1. reaction Ni(CH2CHCH2)(Cp)* → Ni(Cp)* + CH2CHCH2* on Si-terminated NiSi2(111) precovered with 5.2 I per nm², 1.15 nm² cell: optB88-vdW//rev-vdW-DF2 (remark: the same calculation in rev-vdW-DF2 missed its lab check on clean surfaces' barriers; it binds differently on the clean surface) transition-state energy relative to that on the clean surface, both referenced to the gas phase 1.06 eV
2. hafnium orthosilicate (HfSiO₄) (I4₁/amd), complex formed by Si-site P and a missing O atom, charge +1, atom: Hf with 7 O at 2.04 to 2.25 Å, 2.2 Å from the defect: HSE06 ΔSCF on r²SCAN geometries (remark: such values missed their lab check, which had only other elements; the frozen core may make Hf's shifts 10 to 20% too large) Hf 4f XPS chemical shift relative to the defect-free host 0.51 eV
3. pristine Rh(111), ordered monolayer of the amine C4H11N (R-NH2 → RNH2*, R = butyl), 5.36 molecules per nm², 1 per cell: optB88-vdW on rev-vdW-DF2 geometries (remark: not checked against measurements; noisy by about 0.05 eV) bare-surface work function Φ0 5.46 eV
4. decomposition of *HCOOH to *HCO and *OH on C₆H₆-modified Mo(321) (C₆H₆ coverage 1.2 nm⁻²), 1.67 nm² cell: harmonic transition-state theory on rev-vdW-DF2 (remark: this method missed its lab check on clean surfaces' barriers) log10 of the forward rate coefficient in s⁻¹ at 200 °C 10.7, log10 of the forward rate coefficient in s⁻¹ at 300 °C 11.1, log10 of the forward rate coefficient in s⁻¹ at 400 °C 11.4, 300 °C reverse rate constant per site at unit coverages, log10(k/s⁻¹) -4.4
5. amorphous In-Ga-Zn oxide (In:Ga:Zn = 3:2:1), Zn atom (bonded to 4 O; to 5 O without the defect; 3.69 Å from the defect) at an O vacancy (charge 0; the missing O was bonded to 1 In, 2 Ga and 1 Zn; nearest metals In at 1.6 Å, Ga at 1.6 Å, Ga at 2.7 Å, Zn at 3.1 Å and Ga at 3.2 Å): r²SCAN (remark: not checked against measurements; a learned potential made the glass; the structure isn't a minimum in HSE06; with the core hole its sign may differ) initial-state Zn 1s core-level binding energy shift relative to the Zn average in the defect-free film 0.47 eV, Zn 1s BE shift (initial state only, same atom, defective minus pristine) 0.33 eV
6. Cu(dmap)2 adsorbed on Al-terminated θ-CuAl2(001) precovered with 2.7 CH3CH(CH2)CH3 per nm², 1.83 nm² cell, dmap: 1-dimethylamino-2-propoxide: RPBE//rev-vdW-DF2 (remark: the same calculation in rev-vdW-DF2 missed its lab check on clean surfaces; the surface itself rearranges; the layer rearranges into a higher form than its reference, and a lower one may exist; a bond is so stretched that an adsorbate may be little more than its pieces; the search may have missed a lower arrangement of the layer; the clean surface was searched harder than the layer; it binds differently on the clean surface) coverage-induced change in adsorption energy from the clean surface (positive if weaker) 2.66 eV
7. HBr adsorbed on AlN(0001), with three F for every four top Al atoms, coverage 1.00 per nm², intact: ωB97M-V//r²SCAN+rVV10 (remark: not checked against measurements; the slab has an unscreened polarization field; at best metastable, as a reacted form is lower in r2SCAN+rVV10; a bond of the surface opens) electronic adsorption energy ΔE_ads, exothermic negative -0.92 eV
8. pristine Ir(111), C atom (in C7H9; bonded to 3 C, and to Ir of the surface) of the adsorbed product of the step Ru(EtCp)2 → Ru(EtCp)* + EtCp*, coverage 0.98 per nm²: r²SCAN ΔSCF on r²SCAN+rVV10 geometries (remark: its lab check passed, but had no case like this; the product may have lower forms) C 1s binding energy (referenced to the Fermi level, calibrated to one measured line) 284.34 eV